Calculated properties

r2SCAN+U run on MnTi2O2(PO4)2 (space group P21/c) finished: energy of formation = -2.82 eV per atom
r2SCAN+rVV10 run on Mg2CdTe3 (space group Imm2) finished: energy of formation = -0.86 eV per atom
r2SCAN run on Zn3Cr3O8 (space group R-3m) finished: energy of formation = -2.07 eV per atom
r2SCAN run on Nb3Al2N (space group P4132) finished: energy of formation = -0.80 eV per atom
r2SCAN run on Lu3P2Se (space group P-3m1) finished: energy of formation = -1.89 eV per atom
r2SCAN run on TlAgO2 (space group R-3m) finished: energy of formation = -0.55 eV per atom
HSE06 run on BaYSi4N7 (space group P63mc) finished: energy of formation = -1.35 eV per atom
r2SCAN run on Ru3GaGe2 (space group P4/mmm) finished: energy of formation = -0.28 eV per atom
r2SCAN run on RuCu2Zn5 (space group I4/mmm) finished: energy of formation = -0.14 eV per atom
r2SCAN run on antifluorite Rb2S (space group Fm-3m) finished: energy of formation = -1.21 eV per atom [lab value: formation enthalpy = -83.2 kcal/mol (298 K)]
HSE06+D3 run on ZnInAsS (space group R3m) finished: energy of formation = -0.52 eV per atom
r2SCAN+rVV10 run on In3SbSe6 (space group P-1) finished: energy of formation = -0.55 eV per atom
r2SCAN run on Ba3TaAs3O (space group Pnma) finished: energy of formation = -1.71 eV per atom
r2SCAN+U run on PdV2O6 (space group P-1) finished: energy of formation = -1.92 eV per atom
r2SCAN run on LuScO3 (space group P63cm) finished: energy of formation = -3.81 eV per atom
HSEsol run on Rb2CuTaS4 (space group Fddd) finished: energy of formation = -1.22 eV per atom